The reaction P (adatom) + Si (top layer) → P (top layer) + Si (adatom) (incorporation of an adatom) on clean Si(001)-2×1, strained by +3.0% in its plane (2.51 nm² cell) was studied in r²SCAN+rVV10 (remark: a bare dimer is flat rather than buckled in some state; its electronic state is in doubt; on this stretched face a flat dimer may be lower), where its ⟨r⟩ of the P–host bonds with P embedded in the topmost layer equals 2.32 Å.